Simulation summary

Br8 Fe2 K1 Tl1 (space group P-1) | r2SCAN+U+rVV10 | electron density of states mass 7.3 m_e | effective density of conduction states at 300 K 5e+20 per cm³ | distance to the next conduction band of its spin 0.00 eV | hole mass 4.4 m_e | hole density of states mass 6.4 m_e | effective density of valence states at 300 K 4.1e+20 per cm³
M-type lutetium tantalate | r²SCAN | electron density of states mass 3.7 m_e | effective density of conduction states at 300 K 1.8e+20 per cm³ | distance to the next conduction band 0.07 eV | hole mass 2.4 m_e | hole density of states mass 3.0 m_e | effective density of valence states at 300 K 1.3e+20 per cm³
BaAg8S5 (space group P21/m) | r²SCAN | electron density of states mass 0.34 m_e | effective density of conduction states at 300 K 4.9e+18 per cm³ | distance to the next conduction band 0.21 eV | hole mass 0.69 m_e | hole density of states mass 0.67 m_e | effective density of valence states at 300 K 1.4e+19 per cm³
Dy3 K3 Pa1 S8 (space group R-3m) | r2SCAN+rVV10 | electron density of states mass 0.78 m_e | effective density of conduction states at 300 K 1.7e+19 per cm³ | distance to the next conduction band of its spin 0.13 eV | hole density of states mass 16 m_e | effective density of valence states at 300 K 1.7e+21 per cm³ | distance to the next valence band of its spin 2.26 eV